r²SCAN+rVV10 run on otherwise H-covered Si(110), reaction Ga(CH3)3(g) → Ga(CH3)2* + CH3* (dissociative adsorption) at two top atoms that face each other across a trough (bare Si and bare Si), 1.25 nm² cell finished: Ga–Si distance for the bond formed in the reaction, in the product = 2.42 Å, C–Si distance for the bond formed in the reaction, in the product = 1.90 Å